Task: estimate the PBEsol+SOC result for AgCu2GaO4 [I-42m].
Answer: magnetic moment 0.24 Bohr magnetons per atom